Computed values

* beta-ZrNCl, 2D sheet, 2L: DFT-LDA cleavage energy 0.1 J/m²
* tantalum niobium oxide (TaNbO₅) (Cm, no. 8), (010) surface plane, 7.7 Å thick layer: DFT (PBE) E_vac − E_CBM 4.0 eV
* ordered Sb₂Te₁.₅Se₁.₅ (Cm, no. 8): DFT (PBE) (remark: doubtful: it includes the strain energy of another functional's geometry) formation energy -0.2 eV atom⁻¹
* ordered Sn₀.₅Ge₀.₁₂₅Si₀.₃₇₅ (R3m, no. 160), (0001) biaxial strain, ε_∥ = +1%: DFT (PBEsol) lattice constant a 4.266 Å, cell parameter along the c axis 41.98 Å
* calcium tin tantalum oxide (CaSnTa₂O₇) (Imma, no. 74): SevenNet-0 (machine-learned potential) (remark: doubtful: the cell and its end members may not have kept one structure) enthalpy of mixing ΔH_mix from the Fd3̄m end members Ca₂Ta₂O₇ and Sn₂Ta₂O₇ -3.916 meV/atom
* TiAl₃ intermetallic (Cmmm, no. 65), neutral antisite aluminum on the titanium sublattice, 36-atom supercell: DFT (PBEsol) DOS within ~0.4 eV of E_F 0.556 states/eV per atom
* Ge₂PBr, iodine substitutional on bromine in a sheet, site fraction 1/8: DFT (PBEsol) (remark: doubtful) E_vac − E_CBM 4.2 eV
* AlCo intermetallic (P6̄m2, no. 187), (112̄0) surface plane, 6.8 Å thick layer: DFT (PBE) (remark: doubtful: it includes the strain energy of another functional's geometry) surface formation energy 2.2 J/m²
* SnSi₂Ge₃ (I4̄m2, no. 119), neutral native silicon interstitial, 54-atom supercell: vdW-DF-C09 calculated energy separation between the highest filled and lowest empty states 0.000 eV
* hafnium zirconium tungsten nitride (HfZrWN₃) (C2, no. 5): DFT (PBE) lattice constant a 5.478 Å, b-axis lattice constant 9.645 Å, cell parameter along the c axis 3.161 Å, density ρ 12.07 g/cc, average nearest-neighbor distance ⟨d_NN⟩ 2.199 Å, average distance between W and its 6 nearest neighbours 2.256 Å
* TiMoN (Imma): PET-OMat-S (machine-learned potential) formation energy -0.8 eV atom⁻¹
* alpha-quartz GeO2 (P3221): BLYP calculated band gap E_g 3.5 eV; vs experimental value: band gap = 6.6 eV (hexagonal, quartz type)